Crystal	Method	Calculated direct gap Eg,dir [eV]
K2NiF4-type ZnRb₂F₄	GW (G0W0@HSE06)	9.813